Within r2SCAN meta-GGA, a neutral S vacancy (4-fold site) in MnCr2S4 [P-1] (28-atom cell) is found to have a total spin magnetic moment of the cell of 0.000 μB and a largest local spin magnetic moment μ_spin of 4.113 μB.

Neutral V(N) (site 8 of 8) in ZnN6 [C2] (periodic cell with 42 atoms) was studied in DFT-LDA, where its total spin magnetic moment of the cell equals 1 μB and its largest local spin magnetic moment μ_spin equals 0.414 μB.

Within HLE17, neutral V(O) (site 1 of 3) in Ta2SrK2O7 [I4/mmm] (periodic cell with 24 atoms) (remark: doubtful: the moment doesn't fit the electron count, so bands are partly filled on this k-mesh) is found to have a total spin magnetic moment of the cell of 1.25 μB and a largest local spin magnetic moment μ_spin of 0.141 μB.

A neutral H interstitial in U2PdS4 [Fdd2] (28-atom cell) was studied in DFT (PBEsol), where its total spin magnetic moment of the cell equals 15 μB and its largest local spin magnetic moment μ_spin equals 1.746 μB.

Sb(Te) (site 3 of 4) in VMo3Te8 [P-6m2] (site fraction 1/24) was studied in rVV10 (remark: doubtful: the moment doesn't fit the electron count, so bands are partly filled on this k-mesh), where its total spin magnetic moment of the cell equals 2.759 μB and its largest local spin magnetic moment μ_spin equals 1.011 μB.

Within r2SCAN meta-GGA, Sb(S) (next to 2 Be) in ZnHgBeS3 [Imm2] (site fraction 1/15) is found to have a total spin magnetic moment of the cell of 1 μB and a largest local spin magnetic moment μ_spin of 0.167 μB.

Bi(Si) in ZnAg2SiTe4 [I-4] (site fraction 1/5) was studied in r2SCAN+D4, where its total spin magnetic moment of the cell equals 0.996 μB and its largest local spin magnetic moment μ_spin equals 0.111 μB.

Neutral V(O) (3-fold site) in β-CdUO4 (periodic cell with 24 atoms) was studied in r2SCAN meta-GGA, where its total spin magnetic moment of the cell equals 2 μB and its largest local spin magnetic moment μ_spin equals 1.098 μB.

Within HSE06+D3(BJ), the neutral vanadium self-interstitial in TaW2VS8 [P3m1] (periodic cell with 36 atoms) is found to have a total spin magnetic moment of the cell of 7.557 μB and a largest local spin magnetic moment μ_spin of 2.817 μB.

In substituting for Ge in Ba2GeP2 [P21/c] (1 in 8) was studied in r2SCAN meta-GGA, where its total spin magnetic moment of the cell equals 1 μB and its largest local spin magnetic moment μ_spin equals 0.081 μB.

Se(O) (2-fold site) in copper metasilicate [Pmma] (site fraction 1/18) was studied in rVV10 (remark: not the ground state), where its total spin magnetic moment of the cell equals 6 μB and its largest local spin magnetic moment μ_spin equals 0.663 μB.

A neutral H interstitial in CsNaPbF6 [P312] (27-atom cell) was studied in AM05, where its total spin magnetic moment of the cell equals 1 μB and its largest local spin magnetic moment μ_spin equals 0.264 μB.

Within WC, neutral V(Na) in bismuth sodium titanate [P4mm] (periodic cell with 40 atoms) (remark: doubtful) is found to have a total spin magnetic moment of the cell of 0.176 μB and a largest local spin magnetic moment μ_spin of 0.014 μB.

Within r2SCAN meta-GGA, neutral Sc(In) (site 1 of 2) in CrIn2ScS6 [R3] (periodic cell with 40 atoms) is found to have a total spin magnetic moment of the cell of 12 μB and a largest local spin magnetic moment μ_spin of 2.867 μB.

Within DFT (PBEsol), Fe(Ti) in half-Heusler PtTiGe [F-43m] (site fraction 1/8) is found to have a total spin magnetic moment of the cell of 4 μB and a largest local spin magnetic moment μ_spin of 3.228 μB.

Within r2SCAN+rVV10, Mn substituting for Re in a sheet of ReOF2 (1 in 8) is found to have a total spin magnetic moment of the cell of 0.000 μB and a largest local spin magnetic moment μ_spin of 2.720 μB.